crystal & space group & theory & remark & result \\
\hline
AgCl4CoRb & P21/m & DFT-HSE06 & - & computed Eg (direct) 4.27 eV \\
N3Sn2Ti5 & R-3m & DFT-r2SCAN & - & principal EFG component Vzz at the Sn site -26.8 ×10²¹ V/m²; electric field gradient asymmetry η at the tin nucleus 0.00 \\
In3RuSi2Y3 & P-62m & DFT-r2SCAN & - & Y-4d N(EF) per eV per Y atom 0.49; Ru-4d N(EF) per eV per Ru atom 0.41; In-5s N(EF) per eV per In atom 0.025; In-5p N(EF) per eV per In atom 0.18; Si-3p N(EF) per eV per Si atom 0.12 \\
Rh6SnTi5 & Immm & DFT-r2SCAN & - & computed VBM–CBM gap 0.00 eV \\
Cu3P8Zr4 & P-4m2 & DFT-r2SCAN & - & average interband contribution to Im(ε) in the 800–2500 nm range 22 \\
Ca2Cl8MnSr & P2/m & r2SCAN+U+rVV10 & - & computed VBM–CBM gap 4.79 eV \\
NPtTi2V & P4/mmm & DFT-r2SCAN & - & heat of formation -1.25 eV/atom \\
Nd(SO4)(OH) & P21/c & DFT-r2SCAN & 4f levels left out & first-order pressure coefficient of the electronic gap 11.3 meV/GPa; computed change in band gap per unit volumetric strain -1.00 eV; bulk modulus 88.5 GPa \\